Computed values

vdW-DF3-opt1 run on TaPd2 intermetallic (space group #71) finished: electronic density of states near the Fermi level (within about 0.2 eV) = 0.585 states/eV per atom, Fermi-surface average of v_F = 5.305 10⁵ m/s
DFT-PBEsol run on gadolinium chromium germanide (GdCr2Ge2) (space group #139), on the lattice of NpCr2Ge2 finished: electronic density of states near the Fermi level (within about 0.2 eV) = 0.520 states/eV per atom, spin polarization near E_F = -8.41 %, maximum atom-resolved spin moment = 6.971 μ_B
WC run on cobalt copper arsenide (CoCuAs) (space group #216) finished: electronic density of states near the Fermi level (within about 0.2 eV) = 0.892 states/eV per atom, Fermi-surface average of v_F = 4.210 10⁵ m/s, Voigt–Reuss–Hill shear modulus = 26.88 GPa, aggregate Young's modulus Y (VRH) = 75.97 GPa, C11 = 161.4 GPa, C12 = 137.5 GPa
WC run on CaNi2Al intermetallic (space group #123) finished: electronic density of states near the Fermi level (within about 0.2 eV) = 0.573 states/eV per atom
DFT (r2SCAN) run on strontium iron oxide (Sr2Fe3O5) (space group #65), on the lattice of Sr2Cu3O5 finished: electronic density of states near the Fermi level (within about 0.2 eV) = 0.244 states/eV per atom, spin polarization near E_F = -47.24 %, maximum atom-resolved spin moment = 3.481 μ_B
hybrid DFT (HSE06) run on lead cadmium tin selenide (PbCd2SnSe4) (space group #47) finished: electronic density of states near the Fermi level (within about 0.2 eV) = 0.117 states/eV per atom
DFT-PBEsol run on WPd2NiGe2 (space group P-4m2), at 6 GPa finished: electronic density of states near the Fermi level (within about 0.2 eV) = 1.008 states/eV per atom
OFR2 run on B2 CoGa (space group Pm-3m) finished: electronic density of states near the Fermi level (within about 0.2 eV) = 0.674 states/eV per atom, Fermi-surface average of v_F = 2.599 10⁵ m/s
DFT-PBEsol run on lead nickel platinum oxide (PbNiPt2O6) (space group #65) finished: electronic density of states near the Fermi level (within about 0.2 eV) = 0.523 states/eV per atom
OFR2 run on Ge3Sn4 (space group #164) finished: electronic density of states near the Fermi level (within about 0.2 eV) = 0.504 states/eV per atom
DFT (r2SCAN) run on MnPd2PtNi4 intermetallic (space group #123) finished: electronic density of states near the Fermi level (within about 0.2 eV) = 0.995 states/eV per atom, spin polarization near E_F = -66.04 %, maximum atom-resolved spin moment = 3.959 μ_B, orbital magnetic moment of the most magnetic element = 0.008 μ_B
BEEF-vdW run on Fe5Pt4Ni intermetallic (space group #123), +1.5% uniaxial strain along [001], other dimensions held finished: electronic density of states near the Fermi level (within about 0.2 eV) = 0.660 states/eV per atom, spin polarization near E_F = -46.18 %, maximum atom-resolved spin moment = 2.878 μ_B